DFT results

HSE06 on r²SCAN+rVV10 geometries gives non-polar orthorhombic (Pbcn) Hf0.5Zr0.5O2 with Al on 12.5% of the cation sites and F on 6.25% of the anion sites (stress-free, one quasi-random Hf14Zr14Al4O60F4 cell) (remark: not checked against measurements) a calculated band gap (counting any defect levels) of 5.8 eV.

scalar-relativistic r²SCAN predicts that an isolated Cr⁰–Ta⁰ atom pair (spin-polarized (unrestricted), lowest state found) has a N_α − N_β at R = 1.3 Å of 1, a N_α − N_β at R = 1.4 Å of 1 and a N_α − N_β at R = 1.5 Å of 1.